Simulation summary

| compound | space group | method | remark | result |
|---|---|---|---|---|
| hexagonal AgCo7 | P-6m2, #187 | SevenNet-l3i5 (machine-learned potential) | - | Hill shear modulus 44.42 GPa; polycrystalline Young's modulus (Hill) 123.2 GPa; elastic modulus C11 235.5 GPa; elastic modulus C12 179.7 GPa; elastic modulus C13 119.1 GPa; elastic modulus C33 334.1 GPa |
| tetragonal GdCr4C4 | I4/m, #87 | SevenNet-0 (machine-learned potential) | - | Hill shear modulus 61.24 GPa; polycrystalline Young's modulus (Hill) 162.9 GPa; elastic modulus C11 236.2 GPa; elastic modulus C12 121.5 GPa; elastic modulus C13 124.7 GPa; elastic modulus C33 220.5 GPa |
| monoclinic Hg5Al2 | C2/c, #15 | PET-OMAD-S (machine-learned potential) | - | Hill shear modulus 9.97 GPa; polycrystalline Young's modulus (Hill) 28.08 GPa; ν_VRH 0.408; longitudinal wave velocity of the polycrystalline aggregate 2.377 km s⁻¹; polycrystalline shear wave velocity 0.936 km s⁻¹; Debye temperature derived from elastic moduli 112.6 K |
| tetragonal Sc4Ga2O | I4/mmm, #139 | MACE-MPA-0 (machine-learned potential) | - | Hill shear modulus 37.76 GPa; polycrystalline Young's modulus (Hill) 97.92 GPa; elastic modulus C11 151.6 GPa; elastic modulus C12 56.98 GPa; elastic modulus C13 44.57 GPa; elastic modulus C33 130.3 GPa |
| Mg2LiAlSe4 | I-42m | MACE-MPA-0+D3(BJ) (machine-learned potential) | - | Hill shear modulus 18.53 GPa; polycrystalline Young's modulus (Hill) 49.07 GPa; elastic modulus C11 59.93 GPa; elastic modulus C12 36.77 GPa; elastic modulus C13 40.60 GPa; elastic modulus C33 64.75 GPa |
| tetragonal CaCoNiGa2 | P4_2/mmc, #131 | MACE-MPA-0 (machine-learned potential) | - | Hill shear modulus 29.35 GPa; polycrystalline Young's modulus (Hill) 77.17 GPa; elastic modulus C11 109.7 GPa; elastic modulus C12 35.50 GPa; elastic modulus C13 57.82 GPa; elastic modulus C33 105.8 GPa |
| monoclinic Sr2MnO3 | C2/c, #15 | rigid-ion Morse (force field) | not the ground state | Hill shear modulus 24.30 GPa; polycrystalline Young's modulus (Hill) 64.60 GPa; ν_VRH 0.329; longitudinal wave velocity of the polycrystalline aggregate 4.457 km s⁻¹; polycrystalline shear wave velocity 2.249 km s⁻¹; Debye temperature derived from elastic moduli 297.8 K |
| tetragonal WCo2Zn | P4/mmm, #123 | PET-OMat-S (machine-learned potential) | - | Hill shear modulus 95.80 GPa; polycrystalline Young's modulus (Hill) 248.1 GPa; elastic modulus C11 339.4 GPa; elastic modulus C12 131.9 GPa; elastic modulus C13 157.5 GPa; elastic modulus C33 252.3 GPa |